Computed values

CaNi4Zn in P-6m2 by r²SCAN -> ΔEf -0.2 eV/atom
Ni12Lu2As7 in P-6, #174 by r²SCAN -> ΔEf -0.5 eV/atom
Ba5In2Al3Sn in P-6m2 by r²SCAN -> shortest Al–Al bond length 2.76 Å, minimum In–Al interatomic distance 2.84 Å, minimum Ba–In interatomic distance 3.56 Å, minimum Ba–Sn interatomic distance 3.56 Å, minimum Ba–Al interatomic distance 3.65 Å
CuGdBaSeS2 in Cmcm, #63 by r²SCAN+rVV10 -> electron mass parallel to the a-axis 0.41 m_0, electron mass parallel to the c-axis 1.0 m_0, conduction-band effective mass along b 1.1 m_0
GaLa5Te4 in I4/m, #87 by r²SCAN+rVV10 -> unscreened Drude ħω_p 2.97 eV, minimum unscreened plasma energy over polarizations 2.82 eV, lowest-energy plasmon 10.69 eV, solar absorptivity of the opaque material 62 %, VLT (10 nm film) 56 %, hyperbolic bandwidth 0.00 eV
Al3GaZn4La2 in P-4m2, #115 by r²SCAN -> free-carrier plasma frequency 4.70 eV, root-mean-square Fermi velocity 7.51 ×10⁵ m/s, bulk resistivity × electron mean free path 17.5 ×10⁻¹⁶ Ω m², plasma frequency along the direction where it is lowest 3.94 eV, maximum plasma frequency 5.04 eV, resistivity–mean free path product along the best axis 15.8 ×10⁻¹⁶ Ω m²
TiNbSn2Sb2 in P4mm by r²SCAN -> calculated band gap with SOC 0.00 eV
Ru2Hf3Mg in P4/mmm, #123 by r²SCAN -> unscreened Drude ħω_p 2.51 eV, lowest-energy plasmon 13.03 eV, −Re(ε)/Im(ε) at a wavelength of 633 nm 0.02, solar absorptivity of the opaque material 44 %, VLT (10 nm film) 20 %, hyperbolic bandwidth 0.00 eV